First-principles data

| Compound | Case | Method | Remark | Result |
|---|---|---|---|---|
| substitution of H2O in [Ru(H2O)6]²⁺ by Br⁻ to give [RuBr(H2O)5]⁺ in water | - | PBE0-D3(BJ)/SMD//B3LYP-D4 with no outer waters | the same calculation in ωB97M-V/SMD missed its lab check; the method's mean absolute error on like measurements is 10.0 log units | log10 of the stability constant at 25 °C 9.5 |
| solution equilibrium Br^- + [Co(H2O)6]^3+ <=> [CoBr(H2O)5]^2+ + H2O with water as the solvent | - | PBE0-D3(BJ)/SMD//B3LYP-D4 with no outer waters | the same calculation in ωB97M-V/SMD missed its lab check; the method's mean absolute error on like measurements is 10.0 log units; a species may have a lower form | log10 of the stability constant at 25 °C 12.8 |
| aqueous-phase ligand exchange [Ag(C3H4N2)(OH)] + C3H3N2⁻ ⇌ [Ag(C3H3N2)2]⁻ + H2O | ligand, in any protonation state: pyrazole | r²SCAN-D4/SMD//B3LYP-D4 with 12 explicit outer waters | the same calculation in ωB97M-V/SMD missed its lab check; the method's mean absolute error on like measurements is 2.9 log units | log10 of the stability constant at 25 °C 5.3 |
| ligand exchange reaction [Cd(C2H3N3)(H2O)5]²⁺ + C2H3N3 → [Cd(C2H3N3)2(H2O)4]²⁺ + H2O in water | ligand, in any protonation state: 1,2,4-triazole | ωB97M-V/SMD//B3LYP-D4 with no outer waters | this method missed its lab check; the method's mean absolute error on like measurements is 9.3 log units | log10 of the stability constant at 25 °C 0.1; standard Gibbs free energy change for the reaction at 25 °C -0.6 kJ mol⁻¹ |
| reaction [Sn(C3H2O4)(H2O)2] + C3H2O4²⁻ ⇌ [Sn(C3H2O4)2]²⁻ + 2 H2O in aqueous solution | ligand, in any protonation state: malonate | ωB97M-V/C-PCM//B3LYP-D4 with no outer waters | the same calculation in ωB97M-V/SMD missed its lab check | log10 of the stability constant at 25 °C 16.8 |
| the aqueous equilibrium [Rh(H2O)6]³⁺ + C5H7O2⁻ ⇌ [Rh(C5H7O2)(H2O)4]²⁺ + 2 H2O | ligand, in any protonation state: acetylacetonate | r²SCAN-D4/SMD//B3LYP-D4 with 12 explicit outer waters | the same calculation in ωB97M-V/SMD missed its lab check; the method's mean absolute error on like measurements is 2.9 log units | log10 of the stability constant at 25 °C 19.2 |
| uptake of dissolved C6H5N3 by the aqueous [Cu(C6H5N3)(H2O)2]⁺ cation to form [Cu(C6H5N3)2(H2O)]⁺ with loss of one H2O | ligand, in any protonation state: benzotriazole | r²SCAN-D4/SMD//B3LYP-D4 with no outer waters | the same calculation in ωB97M-V/SMD missed its lab check; the method's mean absolute error on like measurements is 10.1 log units | log10 of the stability constant at 25 °C 3.2 |
| displacement of 2 H2O from aqueous [Rh(H2O)6]³⁺ by one C3H2O4²⁻ ion to form [Rh(C3H2O4)(H2O)4]⁺ | ligand, in any protonation state: malonate | r²SCAN-D4/SMD//B3LYP-D4 with 12 explicit outer waters | the same calculation in ωB97M-V/SMD missed its lab check; the method's mean absolute error on like measurements is 2.9 log units | log10 of the stability constant at 25 °C 16.3 |
| displacement of 2 H2O from aqueous [Fe(H2O)6]³⁺ by one C5H7NO4²⁻ ion to form [Fe(C5H8NO4)(OH)(H2O)3]⁺ | ligand, in any protonation state: L-glutamate | ωB97M-V/C-PCM//B3LYP-D4 with no outer waters | the same calculation in ωB97M-V/SMD missed its lab check | log10 of the stability constant at 25 °C 50.1 |
| the aqueous equilibrium [Au(HSO4)(OH)(H2O)2]⁺ + SO4²⁻ ⇌ [Au(SO4)2(H2O)2]⁻ + H2O | ligand, in any protonation state: sulfate | ωB97M-V/C-PCM//B3LYP-D4 with no outer waters | the same calculation in ωB97M-V/SMD missed its lab check | log10 of the stability constant at 25 °C 26.2 |
| ligand exchange reaction [Ce(H2O)8]³⁺ + C3H6NO2⁻ → [Ce(C3H6NO2)(H2O)7]²⁺ + H2O in water | ligand, in any protonation state: L-alaninate | ωB97M-V/C-PCM//B3LYP-D4 with no outer waters | the same calculation in ωB97M-V/SMD missed its lab check | log10 of the stability constant at 25 °C 19.5 |
| aqueous complex formation ([Cr(C2H4NO2)(H2O)4]^2+ + C2H4NO2^- = [Cr(C2H4NO2)2(H2O)2]^+ + 2 H2O) | ligand, in any protonation state: glycinate | PBE0-D3(BJ)/SMD//B3LYP-D4 with no outer waters | the same calculation in ωB97M-V/SMD missed its lab check; the method's mean absolute error on like measurements is 10.0 log units | log10 of the stability constant at 25 °C 20.2 |
| ligand exchange reaction [Mn(H2O)6]³⁺ + H2PO4⁻ → [Mn(H2PO4)(H2O)5]²⁺ + H2O in water | ligand, in any protonation state: phosphate | r²SCAN-D4/SMD//B3LYP-D4 with 12 explicit outer waters | the same calculation in ωB97M-V/SMD missed its lab check; the method's mean absolute error on like measurements is 2.9 log units | log10 of the stability constant at 25 °C 1.4 |
| the aqueous equilibrium [Mo(H2O)6]³⁺ + C4H4O6²⁻ ⇌ [Mo(C4H4O6)(H2O)3]⁺ + 3 H2O | ligand, in any protonation state: L-tartrate | PBE0-D3(BJ)/SMD//B3LYP-D4 with 12 explicit outer waters | the same calculation in ωB97M-V/SMD missed its lab check; the method's mean absolute error on like measurements is 3.3 log units | log10 of the stability constant at 25 °C 11.1 |
| C2H4NO2⁻ binding to [Al(C2H4NO2)2(H2O)2]⁺ in water to give [Al(C2H4NO2)3] with release of 2 H2O | ligand, in any protonation state: glycinate | r²SCAN-D4/SMD//B3LYP-D4 with 12 explicit outer waters | the same calculation in ωB97M-V/SMD missed its lab check; the method's mean absolute error on like measurements is 2.9 log units | log10 of the stability constant at 25 °C 1.8 |